Mg3Zn2O5 (space group R-3m) | r2SCAN | magnetic moment per atom 0.00 μB/atom
spinel CdAl2O4 (space group Fd-3m) | HSE06 | computed VBM–CBM gap 4.50 eV